When Ca6VO8 (Fm-3m) is calculated with GGA-PBEsol (remark: doubtful: the average over energy may be far from the value at the Fermi level itself, and can even change the other way), the mean density of states in a window of roughly ±0.4 eV centred on E_F is 0.270 states/eV per atom.

When the neutral Si_{Pt} defect (3-fold site) in Sr2Pt4Si3 (C2) (36-site supercell) is calculated with r²SCAN, the mean density of states in a window of roughly ±0.4 eV centred on E_F is 0.482 states/eV per atom.

When TiIr7 (Fm-3m) is calculated with WC, the mean density of states in a window of roughly ±0.4 eV centred on E_F is 0.768 states/eV per atom.

When fluorite-type PtAl2 (Fm-3m) is calculated with MGGAC, the mean density of states in a window of roughly ±0.4 eV centred on E_F is 0.384 states/eV per atom.

We ran r²SCAN+SOC on the neutral V_{W} defect in ordered W0.25Mo0.75 (Pm-3n) (32-site supercell) and found that its mean density of states in a window of roughly ±0.4 eV centred on E_F is 0.613 states/eV per atom.

We ran r²SCAN+SOC on the Mo_{Ti} defect in Ti3Zn3N (Fd-3m) (1 in every 12 substituted) and found that its mean density of states in a window of roughly ±0.4 eV centred on E_F is 0.604 states/eV per atom.

We ran HSE on the neutral V_{C} defect (site 1 of 4) in Zr3Ta5C8 (C2/m) (48-site supercell) and found that its mean density of states in a window of roughly ±0.4 eV centred on E_F is 0.214 states/eV per atom.

We ran r²SCAN+D4 on Ca2AgIn8 (P4/mmm) and found that its mean density of states in a window of roughly ±0.4 eV centred on E_F is 0.405 states/eV per atom.

When Tl substituting for Al in Zr2AgAl (P4/mmm) (1 in 8) is calculated with vdW-DF3-opt1, the mean density of states in a window of roughly ±0.4 eV centred on E_F is 0.777 states/eV per atom.

When Hf9Ta2NbO3 (P-3m1) is calculated with OFR2, the mean density of states in a window of roughly ±0.4 eV centred on E_F is 0.607 states/eV per atom.

We ran LDA (VWN) on the I_{S} defect in 1T-TaS2 (25% I doping) and found that its mean density of states in a window of roughly ±0.4 eV centred on E_F is 0.544 states/eV per atom.

We ran r²SCAN on the Ga_{In} defect (site 1 of 2) in Sc4NiIn3 (P4/mmm) (1 in every 12 substituted) and found that its mean density of states in a window of roughly ±0.4 eV centred on E_F is 0.524 states/eV per atom, its spin polarization P close to the Fermi level is 21.04 % and its maximum local spin moment is 0.415 μ_B.

We ran GGA-PBEsol on the neutral Ca_{Mg} defect in CaMgSn6 (P4/mmm) (32-site supercell) and found that its mean density of states in a window of roughly ±0.4 eV centred on E_F is 0.444 states/eV per atom.

We ran r²SCAN on the Sn_{Bi} defect in Pt5GaBi (P4/mmm) (1 in every 4 substituted) and found that its mean density of states in a window of roughly ±0.4 eV centred on E_F is 0.368 states/eV per atom.

When the neutral Se_{In} defect (next to 1 Se and 5 Te) in In4Ga3Te6Se (P-1) (28-site supercell) is calculated with BEEF-vdW, the mean density of states in a window of roughly ±0.4 eV centred on E_F is 0.408 states/eV per atom.

When Zn substituting for Co in NbCoB2 (Pnma) (1 in 8) is calculated with GGA-PBEsol, the mean density of states in a window of roughly ±0.4 eV centred on E_F is 0.514 states/eV per atom.